Computed values

H_i near the a-Al$_2$O$_3$/a-In$_3$GaZn$_2$O$_8$ interface, 0.5 Å from interface 1 in a-In$_3$GaZn$_2$O$_8$, bonded to 1 O for q = +1 and to 1 Ga + 1 Zn for q = -1; hybrid DFT (HSE06) (remark: one site in one model; one charge is only metastable; this method missed its lab check); defect level (+1/0) above E$_V$ of a-In$_3$GaZn$_2$O$_8$: 5.75 eV; E$_{CBM}$(a-In$_3$GaZn$_2$O$_8$) − ε(+1/0): -3.49 eV; defect level (+1/0) above E$_V$ of a-Al$_2$O$_3$: 5.58 eV; E$_{CBM}$(a-Al$_2$O$_3$) − ε(+1/0): -0.14 eV; defect level (+1/-1) above E$_V$ of a-In$_3$GaZn$_2$O$_8$: 3.87 eV; E$_{CBM}$(a-In$_3$GaZn$_2$O$_8$) − ε(+1/-1): -1.61 eV
an O vacancy near the interface of amorphous HfO2 on amorphous In3GaZn2O8, 0.5 Å into the amorphous In3GaZn2O8 from interface 1; DFT (r2SCAN) (remark: one site in one model; the glass itself may hold the carrier; a lower structure may be missing; the same calculation in HSE06 missed its lab check); defect level (+2/0) above E$_V$ of a-In$_3$GaZn$_2$O$_8$: 0.87 eV